{"compound": "CsTlAg2Br3Cl", "space_group": "P1", "method": "SOGGA", "direction-averaged hole mass mh (harmonic mean) [m_0]": 0.864}
{"compound": "monoclinic Br2 Fr2 I1 K1", "space_group": "#12", "method": "PBEsol", "remark": "doubtful", "direction-averaged hole mass mh (harmonic mean) [m_0]": 1.809}
{"compound": "rhombohedral Cl6 Cs1 In1 Tl2", "space_group": "#146", "method": "r2SCAN", "direction-averaged hole mass mh (harmonic mean) [m_0]": 2.634}
{"compound": "orthorhombic ordered Cs0.5Rb1.5CoO2", "space_group": "#38", "method": "r²SCAN+rVV10", "remark": "doubtful", "direction-averaged hole mass mh (harmonic mean) [m_0]": 1.187}
{"compound": "tetragonal Al2 As1 In1 P2", "space_group": "#119", "method": "r²SCAN+D4", "direction-averaged hole mass mh (harmonic mean) [m_0]": 0.285}
{"compound": "monoclinic bismuth niobate (BiNbO4)", "space_group": "#15", "method": "SCAN", "direction-averaged hole mass mh (harmonic mean) [m_0]": 0.724}
{"compound": "Cd5HgSe3Te3", "space_group": "P3m1", "method": "TASK", "direction-averaged hole mass mh (harmonic mean) [m_0]": 0.282}
{"compound": "monoclinic ordered In0.25Al0.75As0.25P0.25Sb0.5", "space_group": "#8", "method": "LDA", "direction-averaged hole mass mh (harmonic mean) [m_0]": 0.214, "Γ-point frequency of the computational cell's topmost phonon branch [cm-1]": 380.7}
{"compound": "orthorhombic O10 Sb1 Ta1 V2", "space_group": "#38", "method": "r2SCAN", "direction-averaged hole mass mh (harmonic mean) [m_0]": 1.778}
{"compound": "monoclinic Ga1 In1 O1 Se2", "space_group": "#9", "method": "PBEsol", "remark": "doubtful", "direction-averaged hole mass mh (harmonic mean) [m_0]": 1.030}
{"compound": "rhombohedral I1 Li1 O6 Sr2", "space_group": "#148", "method": "r2SCAN", "remark": "doubtful", "direction-averaged hole mass mh (harmonic mean) [m_0]": 1.967}
{"compound": "orthorhombic Cs3 F1 H2", "space_group": "#71", "method": "r2SCAN", "direction-averaged hole mass mh (harmonic mean) [m_0]": 1.233}
{"compound": "monoclinic Ca2 La2 O2 S3", "space_group": "#12", "method": "LDA", "remark": "doubtful", "direction-averaged hole mass mh (harmonic mean) [m_0]": 0.923}
{"compound": "orthorhombic ordered Cd0.25Hg0.5Zn0.25Te", "space_group": "#25", "method": "r2SCAN", "direction-averaged hole mass mh (harmonic mean) [m_0]": 0.102}
{"compound": "monoclinic Ge1 Mg1 N2 O8", "space_group": "#12", "method": "PBEsol", "remark": "doubtful", "direction-averaged hole mass mh (harmonic mean) [m_0]": 1.998}
{"compound": "orthorhombic Ba4 Bi1 O8 Ta1", "space_group": "#65", "method": "r²SCAN+D3(BJ)", "remark": "doubtful", "direction-averaged hole mass mh (harmonic mean) [m_0]": 0.659}
{"compound": "monoclinic Fe1 Rb1 Te2", "space_group": "#15", "method": "r²SCAN+rVV10", "direction-averaged hole mass mh (harmonic mean) [m_0]": 0.821, "max. atomic spin moment ms [μB]": 3.455}
{"compound": "triclinic Al1 Be1 In1 S3 Se1", "space_group": "#1", "method": "r2SCAN", "remark": "doubtful", "direction-averaged hole mass mh (harmonic mean) [m_0]": 1.667}
{"compound": "monoclinic Hg4 Mg2 Se1 Te5", "space_group": "#8", "method": "r2SCAN", "direction-averaged hole mass mh (harmonic mean) [m_0]": 0.108, "Γ-point frequency of the computational cell's topmost phonon branch [cm-1]": 257.0}
{"compound": "rhombohedral Ba1 Bi1 I1 Sr1", "space_group": "#160", "method": "r2SCAN", "direction-averaged hole mass mh (harmonic mean) [m_0]": 0.544}
{"compound": "rhombohedral K1 Nb1 S3", "space_group": "#148", "method": "PBEsol", "remark": "doubtful", "direction-averaged hole mass mh (harmonic mean) [m_0]": 0.627}
{"compound": "tetragonal ordered AlP0.25As0.5Sb0.25", "space_group": "#82", "method": "r2SCAN", "direction-averaged hole mass mh (harmonic mean) [m_0]": 0.284, "Γ-point frequency of the computational cell's topmost phonon branch [cm-1]": 392.4}
{"compound": "NaHfZrN3", "space_group": "C2/m", "method": "r2SCAN", "remark": "doubtful", "direction-averaged hole mass mh (harmonic mean) [m_0]": 0.492}
{"compound": "monoclinic Ag1 Al1 Hg2 S2 Se2", "space_group": "#8", "method": "HSE06", "remark": "doubtful", "direction-averaged hole mass mh (harmonic mean) [m_0]": 0.447}